Calculated properties

GAM predicts that O on the Se site (O_Se) (site 2 of 3) in Cu2CdSiSe4 in Pmn2_1 (1 in 16) (remark: doubtful: it includes the strain energy of another functional's geometry) has a substitution energy of -1.74 eV.
SCAN+rVV10 gives Fe substituting for Cr in TiCr in P63/mmc (1 in 18) (remark: doubtful: it includes the strain energy of another functional's geometry) a substitution energy of -0.89 eV.
r²SCAN+rVV10 gives Pt on the Ta site (Pt_Ta) in wolframite-type InTaO4 (1 in 4) a substitution energy of 10.25 eV.
LDA predicts that Mn on the Mo site (Mn_Mo) in beta-MoGe2 in I4/mmm (1 in 9) (remark: doubtful: it includes the strain energy of another functional's geometry) has a substitution energy of 1.23 eV.
vdW-DF-C09 predicts that Ag on the Bi site (Ag_Bi) in tetragonal scheelite BiVO4 (1 in 4) has a substitution energy of 5.13 eV.
HSE06 predicts that S on the F site (S_F) (2-fold site) in LiTl4F5 (lithium thallium fluoride) in I4/m (1 in 15) (remark: doubtful: it includes the strain energy of another functional's geometry) has a substitution energy of 5.47 eV.
SG4 gives Bi on the As site (Bi_As) (site 1 of 2) in Y8SiAs4S3 in R-3m (1 in 8) (remark: doubtful: it includes the strain energy of another functional's geometry) a substitution energy of 1.81 eV.
r2SCAN gives Ta substituting for Zn in Cu2ZnGeTe4 in I-42m (1 in 4) a substitution energy of 1.94 eV.
MS1 gives Sb on the Sn site (Sb_Sn) (next to 6 S) in Sn3PtS7Se in Cm (1 in 6) (remark: doubtful: it includes the strain energy of another functional's geometry) a substitution energy of 1.22 eV.
TM predicts that Sn on the Ga site (Sn_Ga) in Ti2GaN MAX phase (1 in 8) (remark: doubtful: it includes the strain energy of another functional's geometry) has a substitution energy of 0.16 eV.
r2SCAN gives Au substituting for Zn in ZnBF5 in C2/c (1 in 4) a substitution energy of 5.12 eV.
HSE06 predicts that Ge on the Sn site (Ge_Sn) in Cu2HgSnSSe3 in Cm (1 in 4) has a substitution energy of 0.24 eV.